DFT results

We ran r²SCAN on silica [P3121, no. 152] (α-quartz structure, in tension along [10-11], other stresses relaxed) (remark: the indices depend on the axes' setting, which may be turned 180° about c from the usual one) and found that its elastic strain energy per atom under a tensile strain of 27.5% is 384.4 meV atom⁻¹, its elastic strain energy per atom under a tensile strain of 30% is 464.0 meV atom⁻¹, its elastic strain energy per atom under a tensile strain of 32.5% is 546.3 meV atom⁻¹, its elastic strain energy per atom under a tensile strain of 35% is 629.3 meV atom⁻¹ and its elastic strain energy per atom under a tensile strain of 37.5% is 709.2 meV atom⁻¹.
When polar orthorhombic (Pca21) Hf0.5Zr0.5O2 with La on 6.25% of the cation sites, Ge on 3.12% of the cation sites and compensating vacancies on 1.56% of the O sites (stress-free, one quasi-random Zr15Hf14La2GeO63 cell, uniform polarization reversal with oxygen crossing the cation planes, through Pbcm) is calculated with PBEsol (remark: the same calculation in r2SCAN+rVV10 missed its lab check; real films switch at far lower fields), the intrinsic E_c from the steepest slope of the path (forward) is 12.7 MV/cm and the intrinsic coercive field from the maximum slope of the switching path, backward is 16.9 MV/cm.